## Al4AsN3 (P-43m)
LAK results
remark: doubtful: it includes the strain energy of another functional's geometry
energy of mixing from AlAs and AlN in the F-43m structure: 427.4 meV/atom